formula, system, functional, remark, shift in carbon 1s binding energy from that of carbon bonded to 3 H and one C and lying 1.50 Å from its heavy neighbour in gaseous acetylacetone (Hacac) [eV]
"dried a-SiO2 with strained, exposed Si atoms and 1.4 free OH groups per nm²", "C atom (in C5H7O2; bonded to 3 H and C; C-C 1.49 Å) of reacted acetylacetone (enol) (split into C5H7O2 (on Si) and H (on O)), surface coverage 0.69 nm⁻²", PBEsol ΔSCF on r2SCAN+rVV10 geometries, "not checked against measurements; one small patch, and a learned potential made the glass; the surface is metastable, as it has a lower form; other products may be lower", 0.14